Calculated properties

zinc monoxide | GW (G0W0 from PBE) | calculated smallest direct gap: 2.038 eV [experimental value: band gap 3.2 eV (300 K)]